thenardite (Na2SO4) in Fddd, at 300 K
functional: DFT-r2SCAN
intragranular κ_lat along the a axis (grain size 100 nm): 1.6 W/(m·K)
lattice contribution to the thermal conductivity along b within one grain of size 100 nm: 1.8 W/(m·K)
lattice contribution to the thermal conductivity along c within one grain of size 100 nm: 2.3 W/(m·K)

Na2BO2(OH) in Pnma, at 300 K
functional: DFT-r2SCAN
intragranular κ_lat along the a axis (grain size 100 nm): 2.8 W/(m·K)
lattice contribution to the thermal conductivity along b within one grain of size 100 nm: 3.3 W/(m·K)
lattice contribution to the thermal conductivity along c within one grain of size 100 nm: 1.5 W/(m·K)

hexagonal Ba3Ta6Si4O26 in P-62m, at 600 K
functional: DFT-r2SCAN
lattice contribution to the thermal conductivity along c within one grain of size 100 nm: 2.6 W/(m·K)

AgP2O6 in Cmcm, at 300 K
functional: DFT-r2SCAN
intragranular κ_lat along the a axis (grain size 100 nm): 3.0 W/(m·K)
lattice contribution to the thermal conductivity along b within one grain of size 100 nm: 3.4 W/(m·K)
lattice contribution to the thermal conductivity along c within one grain of size 100 nm: 8.5 W/(m·K)

monoclinic Ga2TiO5 in C2/c, at 300 K
functional: DFT-r2SCAN
intragranular κ_lat along the a axis (grain size 100 nm): 2.1 W/(m·K)
lattice contribution to the thermal conductivity along b within one grain of size 100 nm: 2.4 W/(m·K)
lattice contribution to the thermal conductivity along c within one grain of size 100 nm: 2.8 W/(m·K)

orthorhombic SrB2O4 in Pbcn, at 300 K
functional: DFT-r2SCAN
intragranular κ_lat along the a axis (grain size 100 nm): 2.7 W/(m·K)
lattice contribution to the thermal conductivity along b within one grain of size 100 nm: 10 W/(m·K)
lattice contribution to the thermal conductivity along c within one grain of size 100 nm: 1.9 W/(m·K)

berlinite (AlPO4) in P3_121, at 600 K
functional: DFT-r2SCAN
intragranular κ_lat along the a axis (grain size 100 nm): 2.1 W/(m·K)
lattice contribution to the thermal conductivity along b within one grain of size 100 nm: 2.1 W/(m·K)
lattice contribution to the thermal conductivity along c within one grain of size 100 nm: 4.0 W/(m·K)

szomolnokite (FeSO4·H2O), at 300 K
functional: r2SCAN+U
intragranular κ_lat along the a axis (grain size 100 nm): 3.5 W/(m·K)
lattice contribution to the thermal conductivity along b within one grain of size 100 nm: 2.7 W/(m·K)
lattice contribution to the thermal conductivity along c within one grain of size 100 nm: 2.7 W/(m·K)

triclinic AgSO4 in P-1, at 300 K
functional: DFT-r2SCAN
intragranular κ_lat along the a axis (grain size 100 nm): 2.7 W/(m·K)
lattice contribution to the thermal conductivity along b within one grain of size 100 nm: 3.4 W/(m·K)
lattice contribution to the thermal conductivity along c within one grain of size 100 nm: 2.8 W/(m·K)

rhombohedral Mg3Si9B36C in R3m, at 600 K
functional: DFT-r2SCAN
intragranular κ_lat along the a axis (grain size 100 nm): 1.9 W/(m·K)
lattice contribution to the thermal conductivity along b within one grain of size 100 nm: 1.9 W/(m·K)
lattice contribution to the thermal conductivity along c within one grain of size 100 nm: 1.4 W/(m·K)

eldfellite (NaFe(SO4)2), at 300 K
functional: r2SCAN+U
intragranular κ_lat along the a axis (grain size 100 nm): 1.6 W/(m·K)
lattice contribution to the thermal conductivity along b within one grain of size 100 nm: 3.0 W/(m·K)
lattice contribution to the thermal conductivity along c within one grain of size 100 nm: 1.1 W/(m·K)

itsiite (Ba2CaSi4B2O14), at 300 K
functional: DFT-r2SCAN
intragranular κ_lat along the a axis (grain size 100 nm): 1.9 W/(m·K)
lattice contribution to the thermal conductivity along b within one grain of size 100 nm: 1.9 W/(m·K)
lattice contribution to the thermal conductivity along c within one grain of size 100 nm: 1.7 W/(m·K)

monoclinic Pt(SO4)2 in C2/m, at 600 K
functional: r2SCAN+rVV10
intragranular κ_lat along the a axis (grain size 100 nm): 1.1 W/(m·K)
lattice contribution to the thermal conductivity along b within one grain of size 100 nm: 0.39 W/(m·K)
lattice contribution to the thermal conductivity along c within one grain of size 100 nm: 6.8 W/(m·K)

BaSeO4 in P21/c, at 300 K
functional: DFT-r2SCAN
intragranular κ_lat along the a axis (grain size 100 nm): 1.6 W/(m·K)
lattice contribution to the thermal conductivity along b within one grain of size 100 nm: 1.1 W/(m·K)
lattice contribution to the thermal conductivity along c within one grain of size 100 nm: 1.4 W/(m·K)

lizardite (Mg3Si2O5(OH)4) in P31m, at 300 K
functional: r2SCAN+rVV10
intragranular κ_lat along the a axis (grain size 100 nm): 16 W/(m·K)
lattice contribution to the thermal conductivity along b within one grain of size 100 nm: 16 W/(m·K)
lattice contribution to the thermal conductivity along c within one grain of size 100 nm: 2.0 W/(m·K)

MnPtSnO6 in P42nm, at 300 K
functional: r2SCAN+U
intragranular κ_lat along the a axis (grain size 100 nm): 12 W/(m·K)
lattice contribution to the thermal conductivity along b within one grain of size 100 nm: 12 W/(m·K)
lattice contribution to the thermal conductivity along c within one grain of size 100 nm: 12 W/(m·K)